interfacial N dangling bond backed by two Si and one Ga, with F added, in Si3N4 on the polar faces of Al0.25Ga0.75N, 1.1 Å inside a-Si3N4, from interface 1, the metal face (0001) of Al0.25Ga0.75N against Si3N4 by HSE (remark: one site in one model; shallow levels aren't counted; a lower structure may be missing; the passivant also bonds to other atoms; the passivant doesn't stay bonded at the defect; the defect moves or rebonds away from this site; a nearby site is lower; a lower state of another sort isn't counted; the carrier is trapped on other atoms nearby) → stable charge with the Fermi level at the VBM of Al0.25Ga0.75N 2 e, stable charge with the Fermi level at the CBM of Al0.25Ga0.75N -2 e